Crystal	Symmetry	Case	measured	Theory	Calculated E_gap [eV]
tetragonal CaRuCuSi2	No. 119	-	-	PBEsol+DMFT	0.00
TiIr	P4/mmm	-0.8% uniaxial strain along [110]	unstrained TiIr (phase not stated): band gap 0 eV (a metal, no gap)	DFT-HSE06	0.00